NASICON-type Ge3Na4O12Zr2 | hybrid DFT (HSE06) | magnetic moment: 0.00 μB per atom
Sb2V3 (P2_1/m, no. 11), no spin | r2SCAN+rVV10 | formation energy: -0.15 eV per atom
GeLaP2 (P1, no. 1) | r2SCAN+rVV10 | density: 4.99 g/cm³ | energy above competing phases: 163 meV/atom | cohesive energy: 4.65 eV/atom
FeO3Sb (R3m, no. 160) | r2SCAN+U+rVV10 | density: 5.77 g/cm³ | energy above competing phases: 73 meV/atom
Mo2O3 (Pbcn, no. 60), (211) surface plane | DFT (r2SCAN) | surface energy: 1.69 J/m²
InRhRuSb4 (P-1, no. 2) | r2SCAN+rVV10 | magnetic moment: 0.00 μB per atom
Al3O12Sc2Y3 garnet | DFT (r2SCAN) | formation energy: -3.71 eV per atom
B2O4V (C2/c, no. 15) | r2SCAN+U | magnetic moment: 0.00 μB per atom
BaK3Nb4O12 (Im-3m, no. 229) | DFT (r2SCAN) | formation energy: -2.88 eV per atom
AuIn2Rb (Cmcm, no. 63) | r2SCAN+rVV10 | bulk modulus: 23 GPa
AlAs2GaSeZn (P3m1, no. 156), (11-20) surface plane | DFT (r2SCAN) | surface energy: 0.67 J/m²
CoPd2Te2 (Ibam) | isotropic Eliashberg theory in PBEsol | superconducting temperature by isotropic Eliashberg theory: 0.0 K
Au4CsLa (P4/nbm, no. 125) | DFT (r2SCAN) | magnetic moment: 0.00 μB per atom
Fe2IrMnO6 (Pna2_1, no. 33) | r2SCAN+U | volume: 11.0 Å³ per atom
NbO5P (C2/m, no. 12) | DFT (r2SCAN) | magnetic moment: 0.00 μB per atom
Cu6Ga14GeNi12Sc6 (R3, no. 146) | DFT (r2SCAN) | shear modulus: 68 GPa | Young's modulus: 175 GPa